DFT results

Task: estimate the transition-state theory on rev-vdW-DF2//r2SCAN+rVV10 result for the reaction Mo(CO)6 → Mo(CO)5* + CO* at a full inhibitor layer of butanethiol (bound by BuSH → C4H9S* + ½ H2; 5.9 per nm²) on Mo(110) (clean surface) (surface cell area 1.54 nm², p = 10 Pa) (remark: not checked against measurements; a higher saddle may lie on the way; from a constrained structure, not a true saddle; other bonds change too; the inhibitors move aside, over an unknown barrier; the top may be a constrained point on the way into the layer; with estimated vibrations).
Answer: log10(net TOF / s⁻¹) at 150 °C, without competing reactions -22.6, log10(net TOF / s⁻¹) at 250 °C, without competing reactions -18.7 and log10(net TOF / s⁻¹) at 350 °C, without competing reactions -16.0

Q: What does HSE06-D3(BJ)//r2SCAN+rVV10 give for the reaction O-H* + Ir(MeCp)(chd) → O-Ir(chd)* + MeCpH (first ligand exchange; chd = 1,3-cyclohexadiene) on α-cristobalite SiO2(101) with 4.9 single silanols per nm² (1.63 nm² cell) (remark: r2SCAN+rVV10 missed its lab check on barriers)?
A: The transition-state energy relative to the adsorbed state is 1.75 eV, the ΔE‡ measured from the infinitely separated reactants is 0.74 eV, the backward barrier from the adsorbed products is 0.59 eV and the overall energy barrier including desorption (largest rise from any state to a later one) is 2.58 eV.

Q: What does r2SCAN with a full core hole give for an O atom (neighbours In at 2.11 Å (which has 5 O), In at 2.23 Å (6 O), In at 2.25 Å (5 O), In at 2.42 Å (5 O); 2.62 Å from the defect) at an O vacancy (charge 0; the missing O was bonded to 3 In; nearest metals In at 1.8 Å, In at 1.8 Å, In at 3.0 Å, In at 3.2 Å and In at 3.5 Å) in a-InGaZnO (In:Ga:Zn = 10:1:1) (remark: such values missed their lab check; a learned potential made the glass)?
A: The oxygen K-edge absorption threshold shift ΔE relative to the same atom in the absence of the defect is -0.48 eV and the O K-edge NEXAFS centroid shift referenced to the same atom without the defect is -0.37 eV.

Task: estimate the PBEsol + dilute-defect thermodynamics result for Al_Lu in intermetallic Al3Lu (Pm-3m, #221) (remark: not checked against measurements).
Answer: effective defect formation energy in the stoichiometric compound at low temperature 1.59 eV

Q: What does transition-state theory on r2SCAN+rVV10 give for Mo(CO)6 adsorbed on a full inhibitor layer of ethanol (bound by EtOH → C2H5O* + ½ H2; 6.7 per nm²), less one molecule per cell, on W(110) (clean surface) (surface cell area 1.48 nm²) (remark: not checked against measurements; the reference layer relaxed to a lower form; with estimated vibrations)?
A: The log10(k_des/s⁻¹) for molecular desorption at 150 °C is 12.9.

Q: What does LDA on r2SCAN+rVV10 geometries give for Sc in place of Hf at the 180° domain wall on (010) in polar orthorhombic (Pca21) HfO2 (with the tetragonal pattern kept and the polar layers in register, charge -1, defect at (0, 0, 0) of the non-polar parent's cell, one defect per 53 Å² of wall, wall moving with oxygen staying in its cation tetrahedron) (remark: not checked against measurements)?
A: The domain-wall motion barrier without the defect, for the same wall area is 0.191 eV.

Q: What does B2GP-PLYP-D3(BJ)//ωB97X-D3(BJ) give for the gas-phase dissociative ionization e⁻ + GeMe(OMe) → Ge(OMe) + CH3⁺ + 2 e⁻ (remark: not checked against measurements)?
A: The thermochemical threshold at 0 K is 12.52 eV.

Q: What does DFT-PBEsol give for monoclinic (P21/c) Hf0.5Zr0.5O2 with C on 3.12% of the cation sites (stress-free, one quasi-random Zr16Hf15CO64 cell) (remark: not checked against measurements)?
A: The total energy relative to the ferroelectric orthorhombic phase (Pca21) is -57.5 meV per formula unit.

Q: What does r2SCAN+rVV10 give for 4L MoS2 (AbA BaB AcA CaC) (stacking listed bottom to top, anions in uppercase) (remark: not checked against measurements)?
A: The CBM weight on layer 1 from the bottom is 0.00 %, the CBM weight on layer 2 from the bottom is 100 %, the CBM weight on layer 3 from the bottom is 0.00 % and the CBM weight on layer 4 from the bottom is 0.00 %.

Q: What does r2SCAN+rVV10//rev-vdW-DF2 give for the elementary step MoCl* + H* → Mo* + HCl* on Mo5Si3(110) with Si termination (remark: this method puts whole depositions too far uphill)?
A: The ΔrE for separately adsorbed species is 2.68 eV.

Task: estimate the r2SCAN+rVV10 result for a full inhibitor layer of CF3C2H4SH (bound by CF3C2H4SH + NH2* → C3H4SF3* + NH3) on amorphous Si3N4 with 4.3 NH2 and 4.3 NH per nm² (1.16 nm² cell, 3.4 molecules per nm²) (remark: this method missed its lab check on layers' densities and losses; one patch of a glass that a learned potential made; the slab has a lower form; this layer may not form).
Answer: average reaction energy per molecule -0.28 eV and ΔEr of re-attaching the weakest-held molecule -0.12 eV

Task: estimate the binary-encounter-Bethe (BEB) theory on Hartree-Fock orbitals with an ωB97M-V threshold result for gaseous FeF(CO)2 (name: dicarbonylfluoroiron) (remark: not checked against measurements; Hartree-Fock's electronic state may differ from DFT's; a ground state's spin is unsure).
Answer: maximum total electron-impact ionization cross section 8.70 Å² and electron energy E_max at peak ionization cross section 108 eV